Simulation summary

* Nb4WMo3 (P4/mmm), tantalum replacing molybdenum (TaMo) (site 1 of 2), 1 out of 12: DFT-PBEsol electronic DOS in a window of about ±0.4 eV centered on the Fermi energy 0.732 states/eV per atom
* Y6NiSn2 (P-62m), lead replacing tin (PbSn), 1 out of 6: vdW-DF2 electronic DOS in a window of about ±0.4 eV centered on the Fermi energy 1.364 states/eV per atom